Simulation summary

According to r2SCAN+rVV10 with HSE06 band edges, the cubic SiGe(110)/orthorhombic Ca3VN3(001) heterojunction has a valence band step from Ca3VN3 to SiGe of 1.10 eV and a conduction band step from Ca3VN3 to SiGe of 0.198 eV.

According to r2SCAN+rVV10 with HSE06 band edges, the orthorhombic InSbS3(001)/monoclinic niobium pentoxide (100) heterojunction has a valence band step from Nb2O5 to InSbS3 of 1.91 eV and a conduction band step from Nb2O5 to InSbS3 of -0.0427 eV.